Simulation summary

Calculations on the (Hᵢ–Hᵢ) defect complex in rutile titanium dioxide (charge 0, spin 1, about C1 symmetry, nucleus: Ti with 6 O at 1.99 to 2.04 Å, 7.49 Å from the atom with the most spin) with DD-PBE0 on HSE06 geometries (remark: hardly checked against measurements for such a metal; much of the isotropic part may be the PAW potential's error; the orbital term is left out, and may be large) yield an isotropic HFCC of titanium-47 of 10.8 MHz.
Calculations on the point defect Mo_Ti in antiferrodistortive strontium titanate (charge +1, spin 1/2, about C1 symmetry, nucleus: Ti with 6 O at 1.89 to 2.02 Å, 3.92 Å from the atom with the most spin) with HSE06 (remark: hardly checked against measurements for such a metal; some of the distortion may be the host's own) yield an isotropic HFCC of titanium-47 of 1.65 MHz and a ⁴⁷Ti anisotropic hyperfine coupling b (A∥ = a + 2b) of 0.38 MHz.